Simulation summary

GaInSSe in R3m, freestanding sheet, 1 layer; DFT (LDA) (remark: doubtful); electron affinity χ 4.11 eV
GeSiO4 in Pc, (0 1 0) surface, 14.1 Å film; DFT-PBE; electron affinity χ 5.13 eV